{"compound": "Li5RhO4", "space_group": "#12", "method": "r²SCAN", "volume [Å³ per atom]": 9.9}
{"compound": "Au5GaP", "space_group": "#123", "method": "r²SCAN", "volume [Å³ per atom]": 17.8}